Calculated properties

Task: estimate the rev-vdW-DF2 result for solid Zn4(dmae)4(Me)4 (molecular solid crystallizing in P42/n, primitive cell containing 2 formula units).
Answer: density 1.492 g cm⁻³, lattice constant a 13.343 Å, lattice constant c 8.429 Å and lowest optical phonon frequency at q = 0 22 cm⁻¹

Q: What does DFT-r2SCAN give for Pca2₁ Hf0.5Zr0.5O2 with 18.8% Sn on the cation sites (zero pressure, single Hf13Zr13Sn6O64 SQS realization, uniform (no nucleation or domain walls) switching via Pbcm with through-plane O displacement past the cations) (remark: the same calculation in r2SCAN+rVV10 missed its lab check; real films switch at far lower fields)?
A: The E_c,int from the path's maximum slope, forward direction is 15.5 MV/cm and the E_c,int from the path's maximum slope, backward direction is 15.3 MV/cm.

Q: What does DFT-r2SCAN give for interstitial O2 in amorphous In-Ga-O (In:Ga = 1:1) (remark: a learned potential made the glass; not checked against measurements, and a related check on crystals missed)?
A: The standard deviation over sites beside voids of the effective correlation energy U is 0.44 eV.

Q: What does r²SCAN+rVV10 give for the reaction [C2H5O]* + HfCp(NMe2)3 → NMe2* + [C2H5O]Hf(C5H5)(NMe2)2 (HfCp(NMe2)3 = (cyclopentadienyl)tris(dimethylamido)hafnium) at a full inhibitor layer of ethanol (bound by EtOH + OH* → C2H5O* + H2O; 5.9 per nm²) on OH-terminated amorphous HfO2 (6.7 OH nm⁻²) (1.19 nm² surface unit cell) (remark: not checked against measurements; in the adsorbed product the ligand only bridges to the surface; one patch of a glass that a learned potential made)?
A: The final-state energy with products adsorbed, relative to reactants at infinite separation is 1.91 eV.

Q: What does ωB97X-D3(BJ) give for gaseous Mg(SH)⁻ (singlet, anion of: (sulfanyl)magnesium)?
A: The d(Mg–S) is 2.470 Å.

Task: estimate the ωB97X-D3(BJ) result for gaseous Ir(Me-amd)(CO)2⁺ (doublet, cation of: dicarbonyl(N,N'-dimethylacetamidinato)iridium).
Answer: zero-point vibrational energy 4.049 eV

Q: What does DFT-r2SCAN give for a Zn atom (bonded to 4 O; 2.44 Å from the defect) at interstitial H (charge -1; as a hydroxyl; nearest metals Zn at 2.4 Å, Zn at 2.4 Å, Zn at 2.4 Å, Ga at 2.9 Å and Zn at 2.9 Å) in amorphous gallium zinc oxide with an atomic Ga:Zn ratio of 1:5 (remark: such values missed their lab check; a learned potential made the glass; metals trap two of the electrons, and in HSE06 such forms are almost never as stable as charge +1)?
A: The QCC C_Q for Zn-67 is 16.7 MHz and the quadrupole asymmetry parameter η is 0.66.

Q: What does a mean-field microkinetic model on rev-vdW-DF2 (worse than guessing on published processes) give for deposition of molybdenum on Mo(110) by thermal ALD cycles of MoO2(CH3COCHCOCH3)2/N2H4 (doses: 10 Pa for 2 s then 100 Pa for 10 s, with 5 s purges, acac: acetylacetonate) (remark: this model missed its lab check; the model has no sink for the precursor's carbon, so any that stays limits growth; saturation is unsure, as dense layers rebuild the surface; no growth of Mo, with solid MoN favoured; that may be false, as this functional puts deposition too far uphill; not yet steady)?
A: The net growth per cycle (GPC) of Mo at 400 °C is 0.00 atoms/nm².

Q: What does PBE0-D3(BJ)/SMD//B3LYP-D4 give for the aqueous cleavage of the Si-O bond of Si(OH)2F-OSi(OH)3 (a cluster model of SiO2) by two HF (3 further explicit waters, etchant at 1 mol/L, its parts already together, associative path) (remark: this method missed its lab check; in ωB97M-V/SMD it lies below a neighboring minimum, so is no barrier from that side)?
A: The Gibbs free energy of TS3 (Si-O bond cleavage) relative to the separated reactants at 25 °C is 41.3 kJ/mol.

Task: estimate the RPBE//rev-vdW-DF2 result for the reaction 7/4 CoSi2(s) + SiH3N(CH3)2(g) → 1/4 Si3N4(s) + 7/4 CoSi(s) + 2 SiC(s) + 9/2 H2(g) (remark: not checked against measurements).
Answer: reaction energy (electronic) -0.74 eV, ΔG_rxn (200 °C, each gas at 1 bar) -2.96 eV, ΔG_rxn (300 °C, each gas at 1 bar) -3.28 eV and ΔG_rxn (400 °C, each gas at 1 bar) -3.61 eV

Task: estimate the scalar-relativistic r²SCAN result for an isolated system of one neutral titanium atom and one neutral bismuth atom (lowest state found, E(AB) − E(A) − E(B)) (remark: not checked against measurements; r2SCAN's free Ti atom has a configuration that isn't the lowest in CCSD(T); lacks spin-orbit coupling, which matters here).
Answer: interaction energy ΔE_int at 1.8 Å 6.982 eV, interaction energy ΔE_int at 2 Å 1.913 eV, interaction energy ΔE_int at 2.2 Å -0.505 eV and interaction energy ΔE_int at 2.4 Å -1.506 eV

Q: What does DFT-PBEsol give for pseudomorphic Pb on monolayer WS2 (remark: the same calculation in r2SCAN+rVV10 missed its lab check on wetting)?
A: The layer 1 addition energy per atom, relative to the equilibrium bulk metal (negative: wets) is 0.57 eV, the formation energy per atom of monolayer 2 relative to the unstrained bulk metal is 0.14 eV, the formation energy per atom of monolayer 3 relative to the unstrained bulk metal is 0.19 eV and the first-monolayer wetting energy per unit area relative to the bulk metal (negative = wetting) is 1.07 J/m^2.